Computed values

Crystal	Space group	Case	Method	Result
Mn2CoZn	-	(110)-oriented slab, t ≈ 8 Å, outermost Zn atoms replaced with Mg	HSE	calculated band-gap energy 0.00 eV
Zr2N2Te	P-3m1	neutral nitrogen vacancy defect, supercell size: 30 atoms	GGA-PBEsol	mean density of states in a window of roughly ±0.4 eV centred on E_F 0.215 states/eV per atom
ScInTe2	R-3m	(11-20)-oriented surface, t_film = 10.4 Å	r²SCAN	ionisation energy 3.99 eV
AlSCl	P3m1	two-dimensional crystal, 3-layer stack	vdW-DF-C09	calculated lowest direct band-gap energy E_dir 1.035 eV